Simulation summary

1. F₆FeKZn (space group Imma, orthorhombic): r2SCAN+U ΔHf -2.7 eV/atom
2. ZnGeS2 (space group P63mc): r2SCAN theoretical band gap 1.6 eV